At the r2SCAN+rVV10 level, Pn-3m Cu2O(110) on I-42m Cu2CdSiTe4(110) shows a separation work of 0.78 J m⁻² and an interface dipole potential of -0.07 eV.